With PET-OMAD-S (machine-learned potential), we obtain for ordered CsCl0.2Br0.8 (I4/m, no. 87) an elastic constant C44 of 3.14 GPa. With GFN1-xTB (tight binding), we obtain for ordered Ga0.5Al0.5P (P-4m2, no. 115) an elastic constant C44 of 47.47 GPa, a Voigt-Reuss-Hill Poisson ratio ν_VRH of 0.271, a longitudinal sound velocity v_l (polycrystalline) of 6.298 km/s, a transverse elastic wave velocity in the polycrystal of 3.531 km/s and a θ_D from elastic constants of 418.1 K. With SevenNet-l3i5 (machine-learned potential), we obtain for Al7P4As3 (R3m, no. 160) an elastic constant C44 of 31.58 GPa. With EAM (force field), we obtain for Co5PdNi4 (P3m1) an elastic constant C44 of 53.57 GPa and a Voigt-Reuss-Hill Poisson ratio ν_VRH of 0.338. With PET-OMAD-S (machine-learned potential), we obtain for PdAuAl4 (R-3m, no. 166) an elastic constant C44 of 32.83 GPa. Calculations on InGaAl2Sb4 (R3m) with PET-MAD-S 1.6 (machine-learned potential) yield an elastic constant C44 of 21.48 GPa. With Stillinger-Weber (force field), we obtain for ordered Cd0.5Zn0.5S0.75Te0.25 (P3m1, no. 156) an elastic constant C44 of 28.81 GPa, a Voigt-Reuss-Hill Poisson ratio ν_VRH of 0.314, a longitudinal sound velocity v_l (polycrystalline) of 5.073 km/s, a transverse elastic wave velocity in the polycrystal of 2.640 km/s and a θ_D from elastic constants of 304.0 K. Calculations on ordered Cd0.125Hg0.375Zn0.5Se (R3m, no. 160) with MACE-MPA-0 (machine-learned potential) yield an elastic constant C44 of 14.39 GPa, a Γ-point frequency of the computational cell's topmost phonon branch of 191.9 1/cm, an energy of mixing ΔE_mix (reference states: CdZnSe2 and HgZnSe2, both in space group R3m) of 0.285 meV/atom, a Voigt-Reuss-Hill Poisson ratio ν_VRH of 0.339, a longitudinal sound velocity v_l (polycrystalline) of 3.329 km/s and a transverse elastic wave velocity in the polycrystal of 1.642 km/s. With MACE-MPA-0 (machine-learned potential), we obtain for tetragonal PtS an elastic constant C44 of 18.25 GPa, a Voigt-Reuss-Hill Poisson ratio ν_VRH of 0.396, a longitudinal sound velocity v_l (polycrystalline) of 3.981 km/s, a transverse elastic wave velocity in the polycrystal of 1.655 km/s and a θ_D from elastic constants of 208.6 K. With PET-OMat-S (machine-learned potential), we obtain for FeCo2Si6 (P-3m1, no. 164) an elastic constant C44 of 62.58 GPa, a Voigt-Reuss-Hill Poisson ratio ν_VRH of 0.292, a longitudinal sound velocity v_l (polycrystalline) of 6.938 km/s, a transverse elastic wave velocity in the polycrystal of 3.757 km/s and a θ_D from elastic constants of 531.7 K. Calculations on WN2 (P-6m2, no. 187) with r²SCAN yield an elastic constant C44 of 231.2 GPa, a Voigt-Reuss-Hill Poisson ratio ν_VRH of 0.236, a longitudinal sound velocity v_l (polycrystalline) of 7.527 km/s, a transverse elastic wave velocity in the polycrystal of 4.427 km/s and a θ_D from elastic constants of 689.4 K. Calculations on Hg2Zn2Se2TeS (R3m) with SevenNet-l3i5 (machine-learned potential) yield an elastic constant C44 of 14.05 GPa, a Γ-point frequency of the computational cell's topmost phonon branch of 240.8 1/cm, a Voigt-Reuss-Hill Poisson ratio ν_VRH of 0.347, a longitudinal sound velocity v_l (polycrystalline) of 3.194 km/s, a transverse elastic wave velocity in the polycrystal of 1.547 km/s and a θ_D from elastic constants of 171.1 K. Calculations on ordered Sn0.5Ge0.5S0.5Te0.5 (R3m, no. 160) with PET-MAD-S 1.6 (machine-learned potential) (remark: doubtful: it relaxed to a cell whose proportions differ from the given one's by over 8%) yield an elastic constant C44 of 24.87 GPa, a Voigt-Reuss-Hill Poisson ratio ν_VRH of 0.234, a longitudinal sound velocity v_l (polycrystalline) of 3.017 km/s, a transverse elastic wave velocity in the polycrystal of 1.777 km/s and a θ_D from elastic constants of 194.6 K. With PET-OMat-S (machine-learned potential), we obtain for LiFe6Si4 (R-3m, no. 166) an elastic constant C44 of 56.01 GPa and a Γ-point frequency of the computational cell's topmost phonon branch of 495.4 1/cm. Calculations on InAlSe3 (R32, no. 155) with GGA-PBE (remark: doubtful) yield an elastic constant C44 of 19.32 GPa, a Voigt-Reuss-Hill Poisson ratio ν_VRH of 0.337, a longitudinal sound velocity v_l (polycrystalline) of 4.255 km/s, a transverse elastic wave velocity in the polycrystal of 2.111 km/s and a θ_D from elastic constants of 245.1 K. With GGA-PBEsol, we obtain for ThGeTe (I4/mmm, no. 139) an elastic constant C44 of 53.78 GPa and a Voigt-Reuss-Hill Poisson ratio ν_VRH of 0.264. With SevenNet-0 (machine-learned potential), we obtain for MnFeCo (P3m1, no. 156) an elastic constant C44 of 48.10 GPa, a Voigt-Reuss-Hill Poisson ratio ν_VRH of 0.393, a longitudinal sound velocity v_l (polycrystalline) of 7.064 km/s, a transverse elastic wave velocity in the polycrystal of 2.967 km/s and a θ_D from elastic constants of 451.8 K. With PET-OMat-S (machine-learned potential), we obtain for HfMoFe4 (P63mc, no. 186) an elastic constant C44 of 52.08 GPa and a Γ-point frequency of the computational cell's topmost phonon branch of 341.3 1/cm. Calculations on RuCoSi2 (P4/mmm, no. 123) with SevenNet-0 (machine-learned potential) yield an elastic constant C44 of 47.56 GPa, a Voigt-Reuss-Hill Poisson ratio ν_VRH of 0.402, a longitudinal sound velocity v_l (polycrystalline) of 5.903 km/s, a transverse elastic wave velocity in the polycrystal of 2.394 km/s and a θ_D from elastic constants of 354.1 K. With MACE-MPA-0 (machine-learned potential), we obtain for ZrMoN2 (P-6m2, no. 187) (remark: doubtful: it relaxed to a cell whose proportions differ from the given one's by over 8%) an elastic constant C44 of 116.2 GPa. With SevenNet-l3i5 (machine-learned potential), we obtain for Ca3La3Pb2 (R-3m, no. 166) an elastic constant C44 of 11.28 GPa, a Voigt-Reuss-Hill Poisson ratio ν_VRH of 0.314, a longitudinal sound velocity v_l (polycrystalline) of 2.891 km/s, a transverse elastic wave velocity in the polycrystal of 1.506 km/s and a θ_D from elastic constants of 155.9 K. Measurements on ZnGeAs2 (I-42d) find a transverse speed of sound of 2.73 km/s and a Debye temperature of 263 K (from elastic constants). Calculations on chalcopyrite ZnGeAs2 (I-42d) with PET-OMAD-S+D3(BJ) (machine-learned potential) yield an elastic constant C44 of 49.08 GPa, a Voigt-Reuss-Hill Poisson ratio ν_VRH of 0.274, a longitudinal sound velocity v_l (polycrystalline) of 4.672 km/s, a transverse elastic wave velocity in the polycrystal of 2.607 km/s and a θ_D from elastic constants of 309.7 K. Calculations on CoCu (P-6m2, no. 187) with MEAM (force field) yield an elastic constant C44 of 52.06 GPa. Calculations on Ru4RhCoAl6 (P4mm) with MACE-MPA-0 (machine-learned potential) yield an elastic constant C44 of 124.7 GPa and a Voigt-Reuss-Hill Poisson ratio ν_VRH of 0.235. Calculations on ordered Ga0.5Al0.5ScO3 (R3, no. 146) with SevenNet-l3i5 (machine-learned potential) yield an elastic constant C44 of 75.90 GPa, a Γ-point frequency of the computational cell's topmost phonon branch of 654.3 1/cm and an energy of mixing ΔE_mix (reference states: GaAl3O6 and GaSc3O6, both in space group R3) of 19.45 meV/atom. Calculations on TiNbN2 (P-6m2, no. 187) with MACE-MPA-0 (machine-learned potential) yield an elastic constant C44 of 72.87 GPa. Calculations on Cs4RbCa2As3 (I4/mmm, no. 139) with GGA-PBE yield an elastic constant C44 of 7.63 GPa, a Γ-point frequency of the computational cell's topmost phonon branch of 174.1 1/cm, an energy of mixing ΔE_mix (reference states: Rb5Ca2As3 and Cs5Ca2As3, both in space group I4/mmm) of 4.284 meV/atom, a Voigt-Reuss-Hill Poisson ratio ν_VRH of 0.255, a longitudinal sound velocity v_l (polycrystalline) of 2.819 km/s and a transverse elastic wave velocity in the polycrystal of 1.616 km/s. With PET-OMAD-S+D3(BJ) (machine-learned potential), we obtain for In6Sb3PAs2 (P3m1, no. 156) an elastic constant C44 of 19.05 GPa and a Γ-point frequency of the computational cell's topmost phonon branch of 310.4 1/cm. With PET-OMat-S+D3(BJ) (machine-learned potential), we obtain for ordered GaTe0.5Se0.5 (P3m1, no. 156) an elastic constant C44 of 10.21 GPa and a Voigt-Reuss-Hill Poisson ratio ν_VRH of 0.241. Calculations on ordered Sn0.5Ge0.25Si0.25 (P3m1, no. 156) with SevenNet-l3i5 (machine-learned potential) yield an elastic constant C44 of 18.59 GPa. With MACE-MPA-0 (machine-learned potential), we obtain for ordered Hf0.5Zr0.5Ge0.5Si0.5O4 (I-4, no. 82) an elastic constant C44 of 72.98 GPa, a Γ-point frequency of the computational cell's topmost phonon branch of 795.6 1/cm, a Voigt-Reuss-Hill Poisson ratio ν_VRH of 0.317, a longitudinal sound velocity v_l (polycrystalline) of 7.135 km/s, a transverse elastic wave velocity in the polycrystal of 3.696 km/s and a θ_D from elastic constants of 563.8 K. With SevenNet-0+D3(BJ) (machine-learned potential), we obtain for InGaS2 (P63mc) an elastic constant C44 of 6.27 GPa and a Voigt-Reuss-Hill Poisson ratio ν_VRH of 0.314.